First-principles data

hexagonal TaCuS₂ [#186] (under biaxial strain of -1.5% in the (0001) plane) was studied in DFT-LDA, where its D(E) averaged from about 0.2 eV below to about 0.2 eV above EF equals 0.043 states/eV per atom.
InBP2 [R3m] (-1.2% biaxial strain in the (0001) plane) was studied in PBE+D4, where its D(E) averaged from about 0.2 eV below to about 0.2 eV above EF equals 0.094 states/eV per atom.